Simulation summary

Calculations on a Cl atom (in ClP; bonded to P) of reacted PCl3 (split into ClP (on O and Ru) and 2 × Cl (on Ru)) on Ru(0001), with a quarter layer of O in hcp hollows (2×2) (coverage 0.99 per nm²) with r2SCAN+rVV10 (remark: other products may be lower) yield a bonded Cl–P distance of 2.04 Å and a vertical position with respect to the top non-H surface atom prior to adsorption of 2.4 Å.